Calculated properties

Q: What does transition-state theory on HSE06-D3(BJ)//r2SCAN+rVV10 give for the reaction O-H* + SnCl4 → O-SnCl3* + HCl on amorphous SiO2 with 4.1 OH per nm² (1.45 nm² cell, gas at 10 Pa) (remark: r2SCAN+rVV10 missed its lab check on sticking probabilities; a lower path may exist; one patch of a glass that a learned potential made; the slab has a lower form)?
A: The log10 of the net rate per site in s⁻¹, ignoring competing reactions (150 °C) is -0.4, the log10 of the net rate per site in s⁻¹, ignoring competing reactions (250 °C) is -0.4, the log10 of the net rate per site in s⁻¹, ignoring competing reactions (350 °C) is -0.4 and the log10 of the net rate per site in s⁻¹, ignoring competing reactions (450 °C) is -0.4.

Q: What does transition-state theory on r2SCAN+rVV10 give for the reaction [C2H3O2]* + MoOF4 → F* + [C2H3O2]MoOF3 at a full inhibitor layer of acetic acid (bound by AcOH + NH2* → C2H3O2* + NH3; 4.3 per nm²) on amorphous Si3N4 with 4.3 NH2 and 4.3 NH per nm² (1.16 nm² cell, gas at 10 Pa) (remark: not checked against measurements; a higher saddle may lie on the way; an unconfirmed saddle; its edge-sharing tetrahedra may be unusually reactive; its electronic state is in doubt; one patch of a glass that a learned potential made; the by-product is still bonded; the slab has a lower form; with estimated vibrations)?
A: The log10 of the net rate per site in s⁻¹, ignoring competing reactions (250 °C) is -6.0, the log10 of the net rate per site in s⁻¹, ignoring competing reactions (400 °C) is -4.3 and the log10 of the net rate per site in s⁻¹, ignoring competing reactions (550 °C) is -3.2.